compound; symmetry; case; method; remark; result
Cu3Sc2AlSiSe8; P-4; -; DFT (r2SCAN); -; theoretical band gap 1.41 eV
intermetallic MnCoFe6Ni16; Cmmm; -; DFT-PBEsol; -; enthalpy of formation -0.05 eV per atom
intermetallic CrPd6Ru2; Immm; -; MACE-MPA-0 (machine-learned potential); -; elastic Debye temperature θD 345.6 K
gallium aluminum arsenide Ga5Al3As8; R3m; Pb_Al (site 2 of 3), 1/9 substitution; PBEsol+D3; doubtful: it includes the strain energy of another functional's geometry; substitutional energy 1.93 eV
CaPd2Sn; Pmmn; (100) surface, 11.4 Å film; PET-MAD-S 1.6 (machine-learned potential); -; surface energy γ 1.06 J/m2
Pt4AuZn10; C2/m; neutral Au-on-Pt antisite (site 1 of 2), 45-atom cell, from the pure elements; PET-OMAD-S (machine-learned potential); -; ΔEf 0.56 eV
Cs2TeO2F4(010); C2/m; 12.5 Å thick film; DFT (r2SCAN); -; electron affinity χ 2.56 eV
intermetallic Pt2NiCuAl6(11-20); P3m1; 8.3 Å thick film; hybrid DFT (HSE06); doubtful: it includes the strain energy of another functional's geometry; surface energy γ 1.54 J/m2